First-principles data

compound & symmetry & observed & theory & remark & result \\
\hline
Co3B & Pnma & saturation moment per atom = 0.833 μB (Fe3C type) & r²SCAN & - & magnetic moment 1.05 μB/atom \\
Fe2Rh8PtAuGa4 & I4/mmm & - & HSE12s & doubtful: it relaxed to a cell whose proportions differ from the given one's by over 8% & average volume per atom 14.0 A^3/atom \\